Calculated properties

[r2SCAN meta-GGA] Pd₆Sr₂SiB (R-3m): avg. Im ε_inter for λ from 800 to 2500 nm = 32
[r2SCAN meta-GGA] CrCoNi3 (P21/m): resistivity × MFP, worst axis = 17.8 ×10⁻¹⁶ Ω m², current spin polarisation P = 41 %
[r2SCAN+rVV10] PtSr₂Br₈ (C2/m): V/N = 33.6 A^3/atom
[r2SCAN+rVV10] AlBa₂Sb₂ (Ibam): resistivity × MFP, worst axis = 39.4 ×10⁻¹⁶ Ω m²